r2SCAN run on rhombohedral In₄LaCa₂Ba (#166) finished: electronic DOS at the Fermi energy = 0.57 per eV per atom
r2SCAN run on tetragonal TiScAs (#139) finished: electronic DOS at the Fermi energy = 0.55 per eV per atom